First-principles data

With ωB97M-V/C-PCM//B3LYP-D4, we obtain for the oxidative attack of aqueous ClO⁻ on the Si–Ge bond of the SiH2(OH)–GeH3 cluster model of SiGe (oxidation by a one-step mechanism, 1 mol dm⁻³ etchant, 3 explicit water molecules added) (remark: this method missed its lab check) a Gibbs free energy of the reactant complex relative to the separated reactants at 25 °C of 19.4 kJ/mol, a Gibbs energy of the transition state relative to the separated reactants (Si-O forms, Ge-O forms, Si-Ge breaks and O-Cl breaks, 25 °C) of 32.5 kJ/mol and a product-complex free energy at 25 °C, referenced to the free reactants of -430.9 kJ/mol. With rev-vdW-DF2, we obtain for the band of the symmetric Hf-N stretch of N bonded to two C and Hf (mixed with the rock of CH3 bonded to N; symmetric N-C stretch of CH3 bonded to N; one mode per cell) at the reacting site after the step O-H* + Hf(NMe2)4 → O-Hf(NMe2)3* + HNMe2 on β-Si3N4(0001) surface terminated with 6.0 OH and 6.0 NH per nm² (simulation cell of 1.5 nm²) (remark: such values missed their lab check in r2SCAN+rVV10; the product may have lower forms; less sure, as it couples to atoms that were held) a vibrational frequency in the harmonic approximation of 524 cm^-1. With r2SCAN+rVV10, we obtain for the etch step (*Ge)GeH2F + HF(g) + H2O(g) → *GeH + GeH2F2(g) + H2O(g) (HF breaking the last Ge-Ge back bond, with H2O as the proton's relay) on H/Ge(111) at a coverage of one H on every top-layer Ge atom (in-plane cell area of 1.25 nm²) a Δμ⊥ per cell (outward positive, post-step minus pre-step surface, any gas product gone) of 0.09 e Å. Calculations on F interstitial migration in hexagonal Ti2AlN in P6_3/mmc, No. 194 (slowest axis ∥ [001]) with r2SCAN + harmonic transition-state theory (remark: not checked against measurements; one saddle of the network is mostly a move of host atoms, with an assumed prefactor) yield a log10 diffusivity (m²/s, T = 100 °C) of -76.5, a log10 diffusivity (m²/s, T = 400 °C) of -44.8, a log10 diffusivity (m²/s, T = 800 °C) of -30.1, an Arrhenius activation energy Ea of diffusion at 400 °C of 5.27 eV and a log10 of the diffusion pre-exponential factor D0 (m²/s) at 400 °C of -5.3. With HSE06 on r2SCAN geometries, we obtain for an In atom (bonded to 5 O; 3.67 Å from the defect) at an O vacancy holding one H (charge +1; as H on metal; the missing O was bonded to 2 In and 2 Zn; nearest metals Zn at 1.8 Å, Zn at 2.0 Å, In at 2.1 Å, In at 3.0 Å and In at 3.7 Å) in amorphous In-Zn oxide (In:Zn = 2:1) (remark: such values missed their lab check, which had only other elements; a learned potential made the glass; includes a lasting rearrangement of the glass) a C_Q(¹¹⁵In) of 172 MHz. Calculations on hydrolysis of GeH(SiH3)(OH)–SiH3 (a cluster mimicking SiGe) at the Ge–Si bond promoted by H3PO4(aq) (3 extra explicit water molecules, etchant 1 M, non-lowest alternative pathway, dissociative route) with ωB97M-V/C-PCM//B3LYP-D4 (remark: this method missed its lab check; ωB97M-V's barriers for Ge and SiGe are far above those from measured etch rates) yield a ΔG‡(25 °C, largest rise from reactants or any earlier minimum) of 198.7 kJ/mol. Calculations on dissolved Sc in Nb in Im-3m with r2SCAN (remark: this method missed its lab check on differences between solutes) yield a Q_vac (equilibrium, from the most stable site) of 2.96 eV. With r2SCAN, we obtain for an O atom (of a hydroxyl; neighbours Zn at 2.03 Å (which has 4 O), In at 2.23 Å (5 O), In at 2.24 Å (6 O); H at 0.969 Å; 0.97 Å from the defect) at interstitial H (charge +1; as a hydroxyl; nearest metals Zn at 2.3 Å, In at 2.4 Å, In at 2.6 Å, In at 2.7 Å and In at 3.5 Å) in amorphous 3:2:1 indium-gallium-zinc oxide (remark: such values missed their lab check; a learned potential made the glass) a ¹⁷O quadrupole coupling constant (C_Q) of -5.37 MHz and an EFG asymmetry parameter η of 0.41. Calculations on an O atom (bonded to 2 In and 2 Zn at 1.92 to 2.58 Å) in a-In-Zn-O (cation ratio In:Zn = 1:2) (defect-free quenched configuration #4) with r2SCAN with semicore states (remark: such values missed their lab check; a learned potential made the glass) yield a ¹⁷O quadrupole coupling constant (C_Q) of 3.13 MHz. With r2SCAN, we obtain for a Ga atom (neighbours O at 1.79, 1.83, 1.83 and 1.87 Å; nearest metal Zn at 3.07 Å) in amorphous 5:1:3 indium-gallium-zinc oxide (defect-free quenched configuration #5) (remark: not checked against measurements; a learned potential made the glass) a ΔEB(Ga 1s, initial state) with respect to the pristine-film Ga average of -0.42 eV. Calculations on Si dangling bond back-bonded to two Si and one O near the SiO2/Si(001) interface (1.2 Å into the Si from interface 1, total charge 0, reaction: Si-H → bare Si + H on a nearby anion) with r2SCAN + transition-state theory with a kT/h prefactor (remark: one path at one site in one model; the same calculation in HSE06 missed its lab check) yield a lg(kf/s⁻¹), ZPE-corrected, at 125 °C of -23.8 and a lg(kf/s⁻¹), ZPE-corrected, at 400 °C of -8.5. Calculations on an O(i)-W(Hf) pair in monoclinic hafnium oxide (charge +1, spin 1/2, about C1 symmetry, nucleus: O with 2 O at 2.03 to 2.25 Å and 3 Hf at 2.11 to 2.36 Å, part of the defect and with the most spin) with r2SCAN on HSE06 geometries (remark: this charge is never the stable one; in a test radical the isotropic part was over 25% off the all-electron value) yield an isotropic ¹⁷O HFCC of -89.4 MHz and an anisotropic part b of the ¹⁷O hyperfine interaction (A∥ = a_iso + 2b) of -91.4 MHz.